First-principles data

[r²SCAN] ThAu2In, slab model of the (110) surface, ~12 Å thick, outermost Au replaced by Pd: work function = 3.24 eV